DFT results

CN4Si2 in Aea2, tungsten on the carbon site (W_C) by hybrid DFT (HSE06) → shortest W–N separation, defect charge -1 1.76 Å, Δr(W) from the lattice site, q = -1 1.23 Å, shortest W–N separation, defect charge -2 1.76 Å, Δr(W) from the lattice site, q = -2 1.27 Å, shortest W–N separation, defect charge -3 1.77 Å, Δr(W) from the lattice site, q = -3 1.24 Å